Simulation summary

1. amorphous oxide of Ga and Zn in the atomic ratio 1:2, Zn atom (neighbours O at 1.96, 1.99, 2.01 and 2.04 Å; nearest metal Zn at 2.69 Å; 4.57 Å from the defect) at an O vacancy (charge +1; the missing O was bonded to 1 Ga and 2 Zn; nearest metals Zn at 1.4 Å, Ga at 1.8 Å, Zn at 3.0 Å, Zn at 3.3 Å and Ga at 3.4 Å): DFT (r2SCAN) (remark: a learned potential made the glass; this form is never the stable one in HSE06) s-channel spin population in the atom's projector augmented-wave sphere 0.005 electrons, p spin population ρp inside the atom's PAW sphere 0.003 electrons, atomic d spin population ρd within the PAW radius 0.000 electrons
2. a-In–Ga–Zn–O with cation ratio In:Ga:Zn = 1:1:4, Zn atom (neighbours O at 1.95, 1.97, 2.10, 2.11 and 2.48 Å; nearest metal Zn at 2.85 Å; 4.31 Å from the defect) at interstitial H (charge 0; as H on metal; nearest metals Zn at 1.7 Å, In at 2.0 Å, Zn at 2.7 Å, In at 2.8 Å and Zn at 3.2 Å): DFT (r2SCAN) (remark: a learned potential made the glass; the structure isn't a minimum in HSE06; this form is never the stable one in HSE06) s-channel spin population in the atom's projector augmented-wave sphere -0.003 electrons, p spin population ρp inside the atom's PAW sphere -0.002 electrons, atomic d spin population ρd within the PAW radius 0.021 electrons
3. glassy InGaZnO4, Ga atom (neighbours O at 1.82, 1.88 and 1.90 Å; nearest metal Zn at 2.80 Å; 3.0 Å from the defect) with the most spin in its sphere at an O vacancy holding one H (charge 0; as H on metal; the missing O was bonded to 2 Ga and 1 Zn; nearest metals Ga at 1.9 Å, Zn at 2.5 Å, Ga at 2.9 Å, Ga at 3.0 Å and In at 3.6 Å): HSE06 on r²SCAN geometries (remark: a learned potential made the glass; this form is never the stable one in HSE06) s-channel spin population in the atom's projector augmented-wave sphere 0.116 electrons, p spin population ρp inside the atom's PAW sphere 0.122 electrons, atomic d spin population ρd within the PAW radius 0.007 electrons
4. amorphous oxide of In and Ga in the atomic ratio 1:2, In atom (neighbours O at 2.01, 2.03, 2.05, 2.27 and 2.31 Å; nearest metal Ga at 3.00 Å; 5.1 Å from the defect) at an O vacancy (charge +1; the missing O was bonded to 3 Ga; nearest metals Ga at 1.8 Å, Ga at 2.0 Å, Ga at 2.2 Å, In at 3.3 Å and Ga at 3.4 Å): HSE06 on r²SCAN geometries (remark: a learned potential made the glass; this form is never the stable one in HSE06) s-channel spin population in the atom's projector augmented-wave sphere 0.002 electrons, p spin population ρp inside the atom's PAW sphere 0.001 electrons, atomic d spin population ρd within the PAW radius 0.001 electrons
5. amorphous In-Ga-Zn oxide (In:Ga:Zn = 5:1:3), In atom (neighbours O at 2.07, 2.09, 2.12, 2.17 and 2.35 Å; nearest metal Zn at 2.95 Å; 4.14 Å from the defect) at an O vacancy (charge +1; the missing O was bonded to 4 In; nearest metals In at 1.9 Å, In at 2.1 Å, In at 2.1 Å, In at 2.5 Å and Zn at 3.2 Å): DFT (r2SCAN) (remark: a learned potential made the glass; the structure isn't a minimum in HSE06; it may ionize in a larger cell; this form is never the stable one in HSE06) s-channel spin population in the atom's projector augmented-wave sphere 0.003 electrons, p spin population ρp inside the atom's PAW sphere 0.002 electrons, atomic d spin population ρd within the PAW radius 0.001 electrons
6. amorphous In-Ga-Zn oxide (In:Ga:Zn = 1:3:6), O atom (neighbours Ga at 1.85 Å (which has 4 O), Zn at 2.07 Å (5 O), In at 2.26 Å (5 O), Zn at 2.41 Å (4 O); 2.43 Å from the defect) at an O vacancy (charge +1; the missing O was bonded to 1 Ga and 2 Zn; nearest metals Zn at 1.6 Å, Ga at 1.8 Å, Zn at 2.4 Å, Zn at 2.6 Å and Ga at 2.8 Å): HSE06 on r²SCAN geometries (remark: a learned potential made the glass; this form is never the stable one in HSE06) s-channel spin population in the atom's projector augmented-wave sphere 0.006 electrons, p spin population ρp inside the atom's PAW sphere 0.075 electrons
7. glassy In2O3, In atom (neighbours O at 2.08, 2.08, 2.21 and 2.37 Å; nearest metal In at 3.06 Å; 2.01 Å from the defect) with the most spin in its sphere at an O vacancy (charge +1; the missing O was bonded to 4 In; nearest metals In at 2.0 Å, In at 2.3 Å, In at 2.4 Å, In at 2.8 Å and In at 4.0 Å): HSE06 on r²SCAN geometries (remark: a learned potential made the glass; it may ionize in a larger cell; this form is never the stable one in HSE06) s-channel spin population in the atom's projector augmented-wave sphere 0.127 electrons, p spin population ρp inside the atom's PAW sphere 0.067 electrons, atomic d spin population ρd within the PAW radius 0.004 electrons
8. amorphous oxide of Ga and Zn in the atomic ratio 5:1, H atom (neighbours Ga at 1.66 Å (which has 3 O), Ga at 1.78 Å (4 O); nearest O at 2.56 and 2.57 Å) at an O vacancy holding one H (charge 0; as H on metal; the missing O was bonded to 3 Ga; nearest metals Ga at 1.7 Å, Ga at 1.8 Å, Ga at 2.4 Å, Ga at 3.4 Å and Ga at 3.7 Å): DFT (r2SCAN) (remark: a learned potential made the glass; this form is never the stable one in HSE06) s-channel spin population in the atom's projector augmented-wave sphere 0.001 electrons
9. amorphous In-Ga-Zn oxide (In:Ga:Zn = 1:1:2), Zn atom (neighbours O at 1.87, 1.90 and 1.93 Å; nearest metal Ga at 2.86 Å; 1.94 Å from the defect) at an O vacancy (charge +1; the missing O was bonded to 2 In and 2 Zn; nearest metals Zn at 1.9 Å, In at 2.0 Å, In at 2.5 Å, Zn at 3.0 Å and Ga at 3.4 Å): LAK on r²SCAN geometries (remark: a learned potential made the glass; this form is never the stable one in HSE06) s-channel spin population in the atom's projector augmented-wave sphere 0.004 electrons, p spin population ρp inside the atom's PAW sphere 0.023 electrons, atomic d spin population ρd within the PAW radius 0.016 electrons
10. amorphous In-Ga oxide (In:Ga = 1:1), O atom (neighbours Ga at 1.85 Å (which has 4 O), Ga at 1.86 Å (3 O), In at 2.16 Å (5 O); 2.89 Å from the defect) at an O vacancy (charge +1; the missing O was bonded to 3 Ga; nearest metals Ga at 2.0 Å, Ga at 2.0 Å, Ga at 2.4 Å, In at 3.4 Å and Ga at 3.7 Å): DFT (r2SCAN) (remark: a learned potential made the glass; it may ionize in a larger cell; this form is never the stable one in HSE06) s-channel spin population in the atom's projector augmented-wave sphere 0.010 electrons, p spin population ρp inside the atom's PAW sphere 0.038 electrons
11. amorphous In-Ga oxide (In:Ga = 1:5), In atom (neighbours O at 2.10, 2.11, 2.17, 2.22, 2.24 and 2.39 Å; nearest metal Ga at 2.88 Å; 4.55 Å from the defect) at an O vacancy (charge +1; the missing O was bonded to 1 In and 2 Ga; nearest metals Ga at 2.1 Å, In at 2.1 Å, Ga at 2.6 Å, Ga at 2.9 Å and Ga at 3.4 Å): HSE06 on r²SCAN geometries (remark: a learned potential made the glass; it may ionize in a larger cell; this form is never the stable one in HSE06) s-channel spin population in the atom's projector augmented-wave sphere 0.006 electrons, p spin population ρp inside the atom's PAW sphere 0.001 electrons, atomic d spin population ρd within the PAW radius 0.000 electrons
12. amorphous oxide of Ga and Zn in the atomic ratio 1:1, Ga atom (neighbours O at 1.80, 1.82 and 1.83 Å; nearest metal Ga at 3.06 Å; 1.78 Å from the defect) at an O vacancy (charge +1; the missing O was bonded to 3 Ga; nearest metals Ga at 1.8 Å, Ga at 2.0 Å, Ga at 2.1 Å, Zn at 3.3 Å and Zn at 3.6 Å): HSE06 on r²SCAN geometries (remark: a learned potential made the glass; this form is never the stable one in HSE06) s-channel spin population in the atom's projector augmented-wave sphere 0.012 electrons, p spin population ρp inside the atom's PAW sphere 0.028 electrons, atomic d spin population ρd within the PAW radius 0.014 electrons
13. a-In–Ga–Zn–O with cation ratio In:Ga:Zn = 2:1:2, Zn atom (neighbours O at 1.88, 1.92, 2.02 and 2.08 Å; H at 1.74 Å; nearest metal Zn at 2.71 Å; 1.74 Å from the defect) at interstitial H (charge 0; as H on metal; nearest metals Zn at 1.7 Å, Zn at 2.0 Å, In at 3.1 Å, Ga at 3.1 Å and Zn at 3.3 Å): LAK on r²SCAN geometries (remark: a learned potential made the glass; the structure isn't a minimum in HSE06; this form is never the stable one in HSE06) s-channel spin population in the atom's projector augmented-wave sphere -0.013 electrons, p spin population ρp inside the atom's PAW sphere -0.006 electrons, atomic d spin population ρd within the PAW radius 0.101 electrons
14. glassy Ga2O3, O atom (neighbours Ga at 1.84 Å (which has 3 O), Ga at 1.88 Å (5 O), Ga at 1.98 Å (3 O); 2.39 Å from the defect) at an O vacancy holding one H (charge 0; as H on metal; the missing O was bonded to 3 Ga; nearest metals Ga at 2.2 Å, Ga at 2.4 Å, Ga at 2.6 Å, Ga at 3.1 Å and Ga at 3.3 Å): LAK on r²SCAN geometries (remark: a learned potential made the glass; this form is never the stable one in HSE06) s-channel spin population in the atom's projector augmented-wave sphere 0.009 electrons, p spin population ρp inside the atom's PAW sphere 0.052 electrons
15. amorphous oxide of In and Zn in the atomic ratio 2:1, O atom (neighbours Zn at 1.86 Å (which has 4 O), Zn at 1.95 Å (4 O), In at 2.19 Å (6 O); 2.4 Å from the defect) at interstitial H (charge 0; as H on metal; nearest metals Zn at 1.7 Å, In at 2.1 Å, Zn at 3.0 Å, Zn at 3.3 Å and In at 3.4 Å): LAK on r²SCAN geometries (remark: a learned potential made the glass; the structure isn't a minimum in HSE06; this form is never the stable one in HSE06) s-channel spin population in the atom's projector augmented-wave sphere 0.006 electrons, p spin population ρp inside the atom's PAW sphere 0.163 electrons
16. a-In–Ga–Zn–O with cation ratio In:Ga:Zn = 2:1:1, In atom (neighbours O at 2.13, 2.13, 2.17, 2.17 and 2.21 Å; nearest metal Ga at 3.00 Å; 2.38 Å from the defect) at an O vacancy (charge +1; the missing O was bonded to 2 In and 2 Zn; nearest metals Zn at 1.9 Å, Zn at 2.0 Å, In at 2.4 Å, In at 2.5 Å and Ga at 3.3 Å): HSE06 on r²SCAN geometries (remark: a learned potential made the glass; it may ionize in a larger cell; this form is never the stable one in HSE06) s-channel spin population in the atom's projector augmented-wave sphere 0.019 electrons, p spin population ρp inside the atom's PAW sphere 0.012 electrons, atomic d spin population ρd within the PAW radius 0.004 electrons
17. a-In–Ga–Zn–O with cation ratio In:Ga:Zn = 5:1:6, In atom (neighbours O at 2.11, 2.12, 2.14 and 2.19 Å; nearest metal Zn at 3.08 Å; 1.71 Å from the defect) with the most spin in its sphere at an O vacancy (charge +1; the missing O was bonded to 4 In; nearest metals In at 1.7 Å, In at 2.2 Å, In at 2.3 Å, In at 2.4 Å and Zn at 3.7 Å): LAK on r²SCAN geometries (remark: a learned potential made the glass; it may ionize in a larger cell; this form is never the stable one in HSE06) s-channel spin population in the atom's projector augmented-wave sphere 0.083 electrons, p spin population ρp inside the atom's PAW sphere 0.051 electrons, atomic d spin population ρd within the PAW radius 0.003 electrons
18. a-In–Ga–Zn–O with cation ratio In:Ga:Zn = 1:3:2, Zn atom (neighbours O at 1.91, 2.00 and 2.04 Å; nearest metal In at 3.05 Å; 1.99 Å from the defect) at an O vacancy (charge +1; the missing O was bonded to 1 In and 2 Zn; nearest metals In at 2.0 Å, Zn at 2.0 Å, Zn at 2.5 Å, In at 3.4 Å and In at 3.4 Å): DFT (r2SCAN) (remark: a learned potential made the glass; this form is never the stable one in HSE06) s-channel spin population in the atom's projector augmented-wave sphere 0.031 electrons, p spin population ρp inside the atom's PAW sphere 0.029 electrons, atomic d spin population ρd within the PAW radius 0.007 electrons
19. amorphous In-Ga oxide (In:Ga = 2:1), In atom (neighbours O at 2.04, 2.07, 2.16, 2.19 and 2.28 Å; nearest metal In at 3.07 Å; 2.52 Å from the defect) at an O vacancy (charge +1; the missing O was bonded to 2 In and 2 Ga; nearest metals Ga at 1.8 Å, In at 2.5 Å, Ga at 2.6 Å, In at 2.8 Å and Ga at 3.4 Å): HSE06 on r²SCAN geometries (remark: a learned potential made the glass; it may ionize in a larger cell; this form is never the stable one in HSE06) s-channel spin population in the atom's projector augmented-wave sphere 0.009 electrons, p spin population ρp inside the atom's PAW sphere 0.008 electrons, atomic d spin population ρd within the PAW radius 0.006 electrons
20. amorphous oxide of Ga and Zn in the atomic ratio 1:5, Ga atom (neighbours O at 1.83, 1.84 and 1.89 Å; nearest metal Zn at 2.96 Å; 1.78 Å from the defect) with the most spin in its sphere at an O vacancy (charge +1; the missing O was bonded to 1 Ga and 2 Zn; nearest metals Ga at 1.8 Å, Zn at 1.9 Å, Zn at 2.6 Å, Zn at 2.8 Å and Zn at 2.9 Å): HSE06 on r²SCAN geometries (remark: a learned potential made the glass; this form is never the stable one in HSE06) s-channel spin population in the atom's projector augmented-wave sphere 0.093 electrons, p spin population ρp inside the atom's PAW sphere 0.102 electrons, atomic d spin population ρd within the PAW radius 0.011 electrons
21. amorphous oxide of In and Zn in the atomic ratio 1:1, In atom (neighbours O at 2.08, 2.12, 2.23 and 2.41 Å; nearest metal Zn at 2.94 Å; 1.69 Å from the defect) with the most spin in its sphere at an O vacancy (charge +1; the missing O was bonded to 1 In and 3 Zn; nearest metals In at 1.7 Å, Zn at 2.2 Å, Zn at 2.4 Å, Zn at 2.9 Å and Zn at 3.3 Å): LAK on r²SCAN geometries (remark: a learned potential made the glass; it may ionize in a larger cell; this form is never the stable one in HSE06) s-channel spin population in the atom's projector augmented-wave sphere 0.124 electrons, p spin population ρp inside the atom's PAW sphere 0.082 electrons, atomic d spin population ρd within the PAW radius -0.001 electrons
22. a-In–Ga–Zn–O with cation ratio In:Ga:Zn = 1:2:1, Zn atom (neighbours O at 1.92, 1.94, 2.05 and 2.23 Å; nearest metal Zn at 2.90 Å; 2.14 Å from the defect) at an O vacancy (charge +1; the missing O was bonded to 1 In, 1 Ga and 1 Zn; nearest metals Ga at 1.9 Å, In at 2.1 Å, Zn at 2.1 Å, Zn at 3.4 Å and Ga at 3.5 Å): DFT (r2SCAN) (remark: a learned potential made the glass; this form is never the stable one in HSE06) s-channel spin population in the atom's projector augmented-wave sphere 0.006 electrons, p spin population ρp inside the atom's PAW sphere 0.007 electrons, atomic d spin population ρd within the PAW radius 0.005 electrons
23. amorphous In-Ga-Zn oxide (In:Ga:Zn = 2:1:3), O atom (neighbours Ga at 1.86 Å (which has 3 O), Ga at 1.88 Å (4 O), In at 2.13 Å (5 O), In at 2.49 Å (5 O); 3.24 Å from the defect) at an O vacancy holding one H (charge 0; as H on metal; the missing O was bonded to 1 In and 3 Zn; nearest metals Zn at 1.9 Å, Zn at 2.2 Å, In at 2.2 Å, Zn at 2.4 Å and Zn at 3.2 Å): DFT (r2SCAN) (remark: a learned potential made the glass; it may ionize in a larger cell; this form is never the stable one in HSE06) s-channel spin population in the atom's projector augmented-wave sphere 0.008 electrons, p spin population ρp inside the atom's PAW sphere 0.041 electrons
24. amorphous In-Ga-Zn oxide (In:Ga:Zn = 4:1:1), O atom (neighbours In at 2.11 Å (which has 4 O), In at 2.14 Å (5 O), In at 2.29 Å (6 O), In at 2.37 Å (6 O); 2.54 Å from the defect) at an O vacancy (charge +1; the missing O was bonded to 4 In; nearest metals In at 2.2 Å, In at 2.3 Å, In at 2.5 Å, In at 2.7 Å and Ga at 3.3 Å): LAK on r²SCAN geometries (remark: a learned potential made the glass; it may ionize in a larger cell; this form is never the stable one in HSE06) s-channel spin population in the atom's projector augmented-wave sphere 0.007 electrons, p spin population ρp inside the atom's PAW sphere 0.052 electrons